r2SCAN+rVV10 run on hydroxylated α-quartz SiO₂(0001) (9.7 geminal OH/nm²), surface O atom (bonded to Si; accepting an H bond from N, accepting an H bond from O; 0.1 Å below the adsorbate-free surface's top heavy atom) beside reacted Sn(NMe2)4 (turned into C8H26N4Sn (with H2 from the slab, on O)), adsorbate coverage of 0.70 per nm² (remark: other products may be lower) finished: d(O–Si) = 1.58 Å, r(H···A) as hydrogen-bond acceptor from O–H = 1.43 Å, r(H···A) as hydrogen-bond acceptor from N–H = 1.57 Å